Computed values

Compound & Symmetry & Functional & Result \\
\hline
Ba2Ge & Fm-3m, cubic & r²SCAN & G_VRH 11.41 GPa; Hill-averaged Young's modulus 29.23 GPa; single-crystal elastic constant C11 49.91 GPa; single-crystal elastic constant C12 8.37 GPa; single-crystal elastic constant C44 7.47 GPa \\
RbLiMgSe2 & I-4m2 & PET-OMAD-S (machine-learned potential) & G_VRH 13.73 GPa; Hill-averaged Young's modulus 34.52 GPa; single-crystal elastic constant C11 56.11 GPa; single-crystal elastic constant C12 9.68 GPa; single-crystal elastic constant C13 11.67 GPa; single-crystal elastic constant C33 37.78 GPa \\
HgZn4S4Se & R3m, rhombohedral & GGA-PBEsol & G_VRH 27.70 GPa; Hill-averaged Young's modulus 73.43 GPa; single-crystal elastic constant C11 105.9 GPa; single-crystal elastic constant C12 51.78 GPa; single-crystal elastic constant C13 45.01 GPa \\
MgSe & Cmc21 & GGA-PBEsol & G_VRH 14.60 GPa; Hill-averaged Young's modulus 39.76 GPa; frequency of the highest optical mode at Γ in the computed cell 311.0 cm-1; νH 0.362; longitudinal sound velocity vl (polycrystalline) 4.535 km s⁻¹; transverse acoustic velocity vT in polycrystalline form 2.110 km s⁻¹ \\